Formula & System & Theory & Remark & Result \\
\hline
amorphous Si3N4, surface groups: 4.3 NH2/nm² + 4.3 NH/nm² & tetrakis(tert-butoxo)hafnium adsorbed on a full inhibitor layer of acetylacetone (enol) (bound by Hacac + NH2* → C5H7O2* + NH3; 3.4 per nm²), 1.16 nm² periodic slab model & transition-state theory on optB88-vdW//r²SCAN+rVV10 & not checked against measurements; crowded by its periodic images; one patch of a glass that a learned potential made; the slab has a lower form; with estimated vibrations & Arrhenius E_des for intact molecular desorption at 250 °C 1.28 eV; 150 °C rate constant for desorption as the intact molecule, as log10(k/s⁻¹) 5.5; 250 °C rate constant for desorption as the intact molecule, as log10(k/s⁻¹) 8.5; 350 °C rate constant for desorption as the intact molecule, as log10(k/s⁻¹) 10.4 \\
clean W(110) & bis(tert-butylimido)bis(dimethylamido)molybdenum adsorbed on a full inhibitor layer of ethanol (bound by EtOH → C2H5O* + ½ H2; 6.7 per nm²), less one molecule per cell,, 1.48 nm² periodic slab model & transition-state theory on r²SCAN+rVV10 & not checked against measurements; the reference layer relaxed to a lower form; with estimated vibrations & Arrhenius E_des for intact molecular desorption at 250 °C 0.75 eV; log10 A (s⁻¹), molecular desorption, 250 °C 19.7; 150 °C rate constant for desorption as the intact molecule, as log10(k/s⁻¹) 10.7; 250 °C rate constant for desorption as the intact molecule, as log10(k/s⁻¹) 12.5 \\
amorphous HfO2 surface bearing 6.7 OH groups per nm² & thiophene adsorbed, 1.19 nm² periodic slab model & transition-state theory on rev-vdW-DF2//r²SCAN+rVV10 & not checked against measurements; one patch of a glass that a learned potential made & Arrhenius E_des for intact molecular desorption at 250 °C 0.52 eV; 150 °C rate constant for desorption as the intact molecule, as log10(k/s⁻¹) 9.6; 250 °C rate constant for desorption as the intact molecule, as log10(k/s⁻¹) 10.9; 350 °C rate constant for desorption as the intact molecule, as log10(k/s⁻¹) 11.7; 450 °C rate constant for desorption as the intact molecule, as log10(k/s⁻¹) 12.2 \\
amorphous SiO2 with 4.1 OH per nm² & WCl5 adsorbed on a full inhibitor layer of acetic acid (bound by AcOH + OH* → C2H3O2* + H2O; 3.4 per nm²), less one molecule per cell,, 1.45 nm² cell & transition-state theory on HSE06-D3(BJ)//r²SCAN+rVV10 & not checked against measurements; one patch of a glass that a learned potential made; the slab has a lower form; with estimated vibrations & Arrhenius E_des for intact molecular desorption at 400 °C 1.26 eV; 250 °C rate constant for desorption as the intact molecule, as log10(k/s⁻¹) 5.7; 400 °C rate constant for desorption as the intact molecule, as log10(k/s⁻¹) 8.4; 550 °C rate constant for desorption as the intact molecule, as log10(k/s⁻¹) 10.1 \\
clean Ru(0001) & butyltrihydroxysilane adsorbed, 1.01 nm² periodic slab model & transition-state theory on r²SCAN+rVV10 & - & Arrhenius E_des for intact molecular desorption at 250 °C 1.63 eV; log10 A (s⁻¹), molecular desorption, 250 °C 19.1; 150 °C rate constant for desorption as the intact molecule, as log10(k/s⁻¹) -0.4; 250 °C rate constant for desorption as the intact molecule, as log10(k/s⁻¹) 3.4; 350 °C rate constant for desorption as the intact molecule, as log10(k/s⁻¹) 5.9; 450 °C rate constant for desorption as the intact molecule, as log10(k/s⁻¹) 7.7 \\
amorphous Al2O3 with 7.2 OH per nm² & 1-hexyne adsorbed, 1.11 nm² cell & transition-state theory on rev-vdW-DF2//r²SCAN+rVV10 & not checked against measurements; includes a surface proton's move; one patch of a glass that a learned potential made; the slab has a lower form & Arrhenius E_des for intact molecular desorption at 250 °C 0.63 eV; 150 °C rate constant for desorption as the intact molecule, as log10(k/s⁻¹) 9.5; 250 °C rate constant for desorption as the intact molecule, as log10(k/s⁻¹) 11.0; 350 °C rate constant for desorption as the intact molecule, as log10(k/s⁻¹) 12.0; 450 °C rate constant for desorption as the intact molecule, as log10(k/s⁻¹) 12.6 \\
TiN(100) (clean surface) & tetrakis(dimethylamido)hafnium adsorbed on a full inhibitor layer of butanal (bound by butanal → C4H7O* + ½ H2; 5.6 per nm²), less one molecule per cell,, 1.78 nm² periodic slab model & transition-state theory on optB88-vdW//r²SCAN+rVV10 & not checked against measurements; with estimated vibrations & Arrhenius E_des for intact molecular desorption at 250 °C 0.93 eV; 150 °C rate constant for desorption as the intact molecule, as log10(k/s⁻¹) 8.0; 250 °C rate constant for desorption as the intact molecule, as log10(k/s⁻¹) 10.2; 350 °C rate constant for desorption as the intact molecule, as log10(k/s⁻¹) 11.6 \\
bare Mo(110) & trimethylaluminium adsorbed, 1.12 nm² cell & transition-state theory on optB88-vdW//r²SCAN+rVV10 & not checked against measurements; a lower, reacted state exists & Arrhenius E_des for intact molecular desorption at 250 °C 1.74 eV; 150 °C rate constant for desorption as the intact molecule, as log10(k/s⁻¹) -1.2; 250 °C rate constant for desorption as the intact molecule, as log10(k/s⁻¹) 2.8; 350 °C rate constant for desorption as the intact molecule, as log10(k/s⁻¹) 5.5; 450 °C rate constant for desorption as the intact molecule, as log10(k/s⁻¹) 7.4 \\